| Formula | Symmetry | Method | Net moment [μB/atom] |
|---|---|---|---|
| Cd3MgS4 | Pmn2_1 | r²SCAN+rVV10 | 0.00 |
| AsK3S3 | P2_13 | r²SCAN | 0.00 |